DFT results

r2SCAN run on Ga₂AlP₃ in I4̄m2, at 3 GPa finished: calculated smallest direct gap = 2.048 eV
r2SCAN run on Pt₂Cd₃ in P3̄m1 finished: volume = 19.8 Å³/atom